- (0 0 1)-oriented Mg₂GeSi₂O₈ surface in C2/m, 7.6 Å slab: rigid-ion Morse (force field) E_surf 1.74 J m⁻²
- Sr2PdCuAs2 in P-6m2, (11-20) surface, 4.2 Å film: HSEsol (remark: doubtful: it includes the strain energy of another functional's geometry) E_surf 0.99 J m⁻²
- (112̄0)-oriented KCrSeTe surface in R3m, 7.9 Å slab: SevenNet-0 (machine-learned potential) E_surf 0.31 J m⁻²
- BaPdAs in P-6m2, (11-20) surface, 10.8 Å film: HSE06 (remark: doubtful: it includes the strain energy of another functional's geometry) E_surf 0.83 J m⁻²
- La-Ni-Zn compound LaNi₂Zn₅ in Immm, (0 1 0) surface plane, 7.2 Å slab: PET-OMat-S (machine-learned potential) E_surf 1.04 J m⁻²
- Pt-Ni-Cu compound PtNi₂Cu₃ in R3̄m, (0001) surface plane, 12.5 Å slab: r²SCAN E_surf 1.50 J m⁻²
- TiIrGe in Pnma, (001) surface, 3.7 Å film: PBEsol E_surf 1.98 J m⁻²
- (1 0 0)-oriented In₅PAs₂Sb₂ surface in Imm2, 8.8 Å slab: PBEsol E_surf 0.49 J m⁻²
- ZrPdGe (zirconium palladium germanide) in Pnma, (0 0 1) surface plane, 7.7 Å slab: PBEsol E_surf 2.33 J m⁻²
- NaMg₂AlS₄ (sodium magnesium aluminum sulfide) in I4̄2m, (1 0 0) surface plane, 15.0 Å slab: WC (remark: doubtful: it includes the strain energy of another functional's geometry) E_surf 0.78 J m⁻²
- Ti-In compound TiIn₂ in Cmmm, (0 1 0) surface plane, 13.1 Å slab: r2SCAN+SOC E_surf 1.04 J m⁻²
- (1 0 1)-oriented La₂Ta₂O₅Se₂ surface in I4/mmm, 8.0 Å slab: MACE-MPA-0 (machine-learned potential) E_surf 0.61 J m⁻²
- LaRhGe (lanthanum rhodium germanide) in C2/m, (0 0 1) surface plane, 20.7 Å slab: HSE06 (remark: doubtful: it includes the strain energy of another functional's geometry) E_surf 0.84 J m⁻²
- Pd-Cu-In compound PdCuIn₄ in I422, (1 0 0) surface plane, 6.6 Å slab: r²SCAN E_surf 0.74 J m⁻²
- Ti-W-Ru compound Ti₅WRu₆ in Immm, (0 0 1) surface plane, 19.4 Å slab: r²SCAN E_surf 2.50 J m⁻²
- Sr-Ca-Au compound SrCa₂Au₃ in P4/mmm, (1 1 0) surface plane, 12.9 Å slab: r²SCAN E_surf 0.66 J m⁻²